Q: What does MACE-MPA-0 (machine-learned potential) give for CaVCrB6 [Imm2]?
A: The compression modulus is 215 GPa.

Task: estimate the GGA-PBEsol result for Sr$_{3}$La$_{3}$ScSe$_{8}$ [R$\bar{3}$m, No. 166].
Answer: electronic DOS in a window of about ±0.4 eV centered on the Fermi energy 0.362 states/eV per atom

Q: What does r²SCAN give for As on the Sb site (As$_{Sb}$) in EuMg$_{2}$Sb$_{2}$ [P$\bar{3}$m1, No. 164] (dopant: As, 8.33%)?
A: The electronic DOS in a window of about ±0.4 eV centered on the Fermi energy is 1.232 states/eV per atom, the electron spin polarization in an energy window around E$_{F}$ is 98.18 %, the net spin magnetisation per cell is 42 μB and the largest single-site spin moment (m$_{max}$) is 6.562 μB.

Q: What does HSE give for a neutral Ta-on-Nb antisite in TaNbAs2 [Imm2] (under -2.4% of biaxial strain in the (001) plane ({001} on the underlying tetragonal axes), 36-atom cell, from the pure elements) (remark: doubtful: it includes the strain energy of another functional's geometry)?
A: The formation energy is 0.31 eV.

Task: estimate the r²SCAN result for the (001) surface of SrCaInN [Cmcm] (9.9 Å film).
Answer: electronic DOS in a window of about ±0.2 eV centered on the Fermi energy 0.436 states/eV per atom

Task: estimate the AM05 result for a neutral Ni-on-Co antisite in NiCo2Te4 [I41/amd] (28-atom cell).
Answer: electronic DOS in a window of about ±0.4 eV centered on the Fermi energy 0.531 states/eV per atom

Task: estimate the HSE result for a sheet of NbFe2Te3 [P21/m] (2 layers).
Answer: electronic DOS in a window of about ±0.2 eV centered on the Fermi energy 0.154 states/eV per atom, electron spin polarization in an energy window around E$_{F}$ -30.34 % and largest single-site spin moment (m$_{max}$) 3.160 μB

Q: What does HSE give for the (11-20) surface of NaSmTe2 [R-3m] (4.5 Å film)?
A: The net spin moment is 1.25 μB per atom.

Q: What does r²SCAN+SOC give for a (010)-oriented surface of Hf$_{5}$Ga [Cmmm, No. 65] (film thickness 6.5 Å)?
A: The electronic DOS in a window of about ±0.2 eV centered on the Fermi energy is 1.747 states/eV per atom.

Q: What does MACE-MPA-0 (machine-learned potential) give for BaScCuTe$_{3}$ [Cmcm, No. 63]?
A: The average volume per atom is 29.8 Å^3/atom.

Q: What does GGA-PBEsol give for a neutral vacancy on the La sublattice (V$_{La}$) in LaNiGeN [P4/nmm, No. 129] (supercell size: 32 atoms, reference: pure elements)?
A: The formation energy is 4.93 eV.

Task: estimate the MS-B86bl result for a film with its surfaces parallel to the (010) planes of TaIr$_{2}$ (roughly 12 angstroms thick).
Answer: vacuum work function 4.94 eV

Task: estimate the GGA-PBEsol result for neutral Ga on the Sc site (Ga$_{Sc}$) in ScRuGa [P$\bar{6}$2m, No. 189] (27 atoms per supercell).
Answer: electronic DOS in a window of about ±0.4 eV centered on the Fermi energy 0.530 states/eV per atom

Task: estimate the PET-MAD-S 1.6+D3(BJ) (machine-learned potential) result for a (0001)-oriented surface of Li$_{3}$As [P6$_{3}$/mmc, No. 194] (film thickness 15.6 Å).
Answer: surface formation energy 0.70 J/m2

Task: estimate the LAK result for Cr3Si-type Nb$_{3}$Al.
Answer: electronic DOS in a window of about ±0.4 eV centered on the Fermi energy 1.227 states/eV per atom

Task: estimate the HSE12 result for CoCr$_{2}$Te$_{4}$ [C2/m, No. 12].
Answer: net spin moment 1.06 μB per atom

Q: What does r²SCAN give for the (001) surface of Co2Ag2Cu3 [C2/m] (11.8 Å film)?
A: The electronic DOS in a window of about ±0.2 eV centered on the Fermi energy is 0.432 states/eV per atom, the electron spin polarization in an energy window around E$_{F}$ is -30.97 % and the largest single-site spin moment (m$_{max}$) is 1.911 μB.

Task: estimate the SCAN+rVV10 result for a (110)-oriented surface of TaMo$_{3}$ [Fm$\bar{3}$m, No. 225] (film thickness 13.4 Å) (remark: doubtful).
Answer: electronic DOS in a window of about ±0.2 eV centered on the Fermi energy 0.629 states/eV per atom

Task: estimate the MS0 result for a neutral Ca vacancy in Ca2ScPt4Si3 [C222] (30-atom cell, from the pure elements) (remark: doubtful: it includes the strain energy of another functional's geometry).
Answer: formation energy 3.23 eV

Q: What does HSE give for a (010)-oriented surface of Ga$_{5}$P$_{3}$As$_{2}$ [Imm2, No. 44] (film thickness 9.8 Å)?
A: The surface formation energy is 0.69 J/m2.

Q: What does r²SCAN+D3(BJ)+SOC give for the (100) surface of CaRhBi2 [P4/nmm] (9.0 Å film)?
A: The vacuum work function is 3.71 eV.

Q: What does GGA-PBEsol give for the (11-20) surface of LiNbO2 [R3m] (8.7 Å film)?
A: The IP is 3.07 eV.

Task: estimate the MS1 result for As on the P site (As$_{P}$) in a sheet of RhPCl$_{2}$ (substitution level 1/9) (remark: doubtful: it includes the strain energy of another functional's geometry).
Answer: substitution energy 0.43 eV

Task: estimate the HSE result for a (010)-oriented surface of TiGeN$_{2}$O [Cc, No. 9] (film thickness 6.0 Å).
Answer: electron affinity (EA) 2.96 eV

Q: What does r²SCAN give for Zr$_{3}$N [R$\bar{3}$c, No. 167]?
A: The electronic DOS in a window of about ±0.4 eV centered on the Fermi energy is 0.730 states/eV per atom.

Task: estimate the TM result for the (110) surface of Sc3Pd2Cu [P4/mmm] (9.2 Å film) (remark: doubtful: it includes the strain energy of another functional's geometry).
Answer: surface formation energy 1.53 J/m2

Task: estimate the GGA-PBEsol result for a film with its surfaces parallel to the (001) planes of Zr$_{4}$NbC$_{4}$ (approximately 9 Å thick, indexed in the ordered unit cell, with B on the outermost C sites).
Answer: average nearest-neighbour interatomic distance 2.234 Å, thickness d from the bottommost to the topmost atom 7.204 Å and separation between a replacement atom and the closest atom in the rest of the thin film 2.215 Å

Q: What does MACE-MPA-0 (machine-learned potential) give for Ti$_{4}$C$_{3}$Bi [R$\bar{3}$m, No. 166]?
A: The formation energy is -0.74 eV per atom.

Q: What does GGA-PBEsol give for a (100)-oriented surface of U$_{2}$Ni$_{2}$In [P4/mbm, No. 127] (film thickness 11.2 Å) (remark: doubtful)?
A: The electronic DOS in a window of about ±0.2 eV centered on the Fermi energy is 2.248 states/eV per atom, the electron spin polarization in an energy window around E$_{F}$ is 32.04 % and the largest single-site spin moment (m$_{max}$) is 2.095 μB.

Task: estimate the r²SCAN+D3(BJ) result for Bi2CN17 [P1] (far pair).
Answer: length of lattice vector a 7.531 Å, unit-cell parameter b 8.790 Å, cell length c 10.05 Å and shortest C···C pair distance d$_{min}$ 2.937 Å

Task: estimate the HSE result for Rh on the Cu site (Rh$_{Cu}$) in T′-La$_{2}$CuO$_{4}$ [I4/mmm, No. 139] (substitution level 1/5) (remark: doubtful: the cells may be in different spin or electronic states, so their differences needn't come from the stated change).
Answer: electronic DOS in a window of about ±0.4 eV centered on the Fermi energy 0.040 states/eV per atom and net spin magnetisation per cell 5 μB

Q: What does HSEsol+SOC give for a two-dimensional (2D) nanosheet of InTaOBr$_{4}$ [C2, No. 5] (4L)?
A: The computed direct band gap is 1.814 eV and the hole effective mass m$_{h}$* harmonically averaged over directions is 0.398 m0.